Computed values

| formula | space group | theory | electric field gradient V_zz at Rh [×10²¹ V/m²] | EFG asymmetry (Rh) | electric field gradient V_zz at Zn [×10²¹ V/m²] | EFG asymmetry (Zn) | absolute value of eQV_zz/h at the zinc nucleus [MHz] | highest Zn NQR frequency [MHz] |
|---|---|---|---|---|---|---|---|---|
| ZnRh4 | I4/m | DFT (r2SCAN) | -1.94 | 0.84 | 0.64 | 0.00 | 1.88 | 0.564 |